We ran PBE0-D3(BJ)//ωB97X-D3(BJ) on the gas-phase ion-pair formation e⁻ + AlMe2(hmds) → AlMe(hmds)⁺ (rearranged) + CH3⁻ + e⁻ (hmds: bis(trimethylsilyl)amido) (remark: not checked against measurements) and found that its reaction threshold energy from thermochemistry at 0 K is 8.86 eV.

When the gas-phase ion-pair formation e⁻ + W(CO)4(PMe3) → W(CO)4⁻ + PMe3⁺ + e⁻ is calculated with r2SCAN-D4//ωB97X-D3(BJ) (remark: not checked against measurements), the reaction threshold energy from thermochemistry at 0 K is 7.59 eV.

We ran r2SCAN-D4//ωB97X-D3(BJ) on the dissociative attachment process e + LaCl3(CO) → Cl⁻ + LaCl2(CO) in the gas phase (remark: not checked against measurements) and found that its reaction threshold energy from thermochemistry at 0 K is 1.12 eV.

When the gas-phase dissociative ionization e⁻ + SiMe2(NMe2)2 → SiMe2(NMe2) + NMe2⁺ (rearranged) + 2 e⁻ is calculated with B2GP-PLYP-D3(BJ)//ωB97X-D3(BJ) (remark: not checked against measurements), the reaction threshold energy from thermochemistry at 0 K is 9.81 eV.